DFT results

We ran HSE06 ΔSCF on r²SCAN+rVV10 geometries on a surface Hf atom (bonded to 7 O and H; 3.7 Å below the adsorbate-free surface's top heavy atom) beside intact adsorbed AlHMe2 on amorphous HfO2 with 6.7 OH per nm² (coverage 0.84 per nm²) (remark: its lab check passed, but had no case like this; one small patch, and a learned potential made the glass; its calibration, in a metal, may not carry over; less sure for a transition metal in a compound) and found that its Hf 4f7/2 core ionization energy (relative to the vacuum level of the surface with no adsorbate, calibrated using one experimental peak) is 20.83 eV.

We ran PBEsol ΔSCF on r²SCAN+rVV10 geometries on a Hf atom (in C12H35HfN4; bonded to 4 N, and to O of the surface) of reacted Hf(NEtMe)4 (turned into C12H35HfN4 (with H3 from the slab, on O)) on TiN(111) slab capped by a complete O plane in place of the next N plane, with one O–H bond per three capping O atoms (coverage 0.62 per nm²) (remark: its lab check passed, but had no case like this; an idealized termination; its calibration, in a metal, may not carry over; other products may be lower; less sure for a transition metal in a compound) and found that its BE(Hf 4f7/2) relative to the Fermi edge with single-line experimental calibration is 16.77 eV.